Computed values

PBEsol run on Sn3Si3N8 (space group C2) finished: harmonic average of the effective mass of holes over crystal directions = 1.433 m_e
PBE run on CSiO4 (space group Cmmm) (remark: doubtful) finished: harmonic average of the effective mass of holes over crystal directions = 2.442 m_e
PBE+D3(BJ) run on 1T-hafnium(IV) sulfide, uniaxial [1-100] strain of +2%, laterally clamped finished: harmonic average of the effective mass of holes over crystal directions = 0.700 m_e, E_strained − E_unstrained = 3.665 meV atom⁻¹, applied uniaxial stress (σ > 0 for tension) = 2.812 GPa
RPBE run on In3GaO6 (space group R3) (remark: doubtful) finished: harmonic average of the effective mass of holes over crystal directions = 1.755 m_e
LDA run on Al4Se3S (space group P3m1), under biaxial strain of +3% in the (0001) plane finished: harmonic average of the effective mass of holes over crystal directions = 0.388 m_e
r2SCAN+D3(BJ) run on SI2 (sulfur diiodide) (space group P4_2/mnm), lattice parameters set to SeI2 values finished: harmonic average of the effective mass of holes over crystal directions = 2.095 m_e, isotropic shear modulus μ (Hill approximation) = 3.25 GPa, Young's modulus (Voigt–Reuss–Hill average) = 8.29 GPa, c11 = 5.09 GPa, c12 = 4.56 GPa
PBEsol run on CdZn3S2Se2 (space group R3m) finished: harmonic average of the effective mass of holes over crystal directions = 0.264 m_e, isotropic shear modulus μ (Hill approximation) = 25.98 GPa, Young's modulus (Voigt–Reuss–Hill average) = 68.97 GPa, c11 = 106.3 GPa, c12 = 47.34 GPa
revTPSS run on HgMg3SeTe3 (space group R3m) finished: harmonic average of the effective mass of holes over crystal directions = 0.243 m_e
PBE run on TaPb2YO6 (space group Amm2), ε_[010] = +4.5%, uniaxial finished: harmonic average of the effective mass of holes over crystal directions = 0.816 m_e, E_strained − E_unstrained = 10.03 meV atom⁻¹, applied uniaxial stress (σ > 0 for tension) = 4.308 GPa
GFN1-xTB (tight binding) run on SnSi4C5 (space group I-4m2), +3.38% shear strain between [110] and [001] finished: harmonic average of the effective mass of holes over crystal directions = 0.870 m_e, E_strained − E_unstrained = 5.908 meV atom⁻¹, shear component of the stress tensor = 4.812 GPa
LDA run on PbCl2 (lead dichloride) (space group P4_2/mnm), lattice parameters set to CaCl2 values finished: harmonic average of the effective mass of holes over crystal directions = 0.895 m_e
LDA run on Zn3Mg2O5 (space group Cm), ε_[100] = +1%, uniaxial (remark: doubtful) finished: harmonic average of the effective mass of holes over crystal directions = 0.729 m_e
PBE run on AlSc3O6 (space group Cm) finished: harmonic average of the effective mass of holes over crystal directions = 2.507 m_e
PBEsol run on Zn2MgO3 (space group R3), under biaxial strain of +0.8% in the (0001) plane finished: harmonic average of the effective mass of holes over crystal directions = 0.691 m_e, E_strained − E_unstrained = 0.849 meV atom⁻¹, mean in-plane stress (negative in compression) = 1.580 GPa
PBEsol run on AgTaO3 (silver tantalate) (space group R-3c) finished: harmonic average of the effective mass of holes over crystal directions = 1.759 m_e, isotropic shear modulus μ (Hill approximation) = 72.34 GPa, Young's modulus (Voigt–Reuss–Hill average) = 193.4 GPa, polycrystalline Poisson's ratio ν (Hill average) = 0.337, longitudinal wave speed c_L in a polycrystal = 5.604 km s⁻¹, speed of sound (shear waves, polycrystal) = 2.780 km s⁻¹
PBE run on BaSrTi2O6 (space group I4mm), +3% shear strain between [001] and [100] (remark: doubtful) finished: harmonic average of the effective mass of holes over crystal directions = 1.285 m_e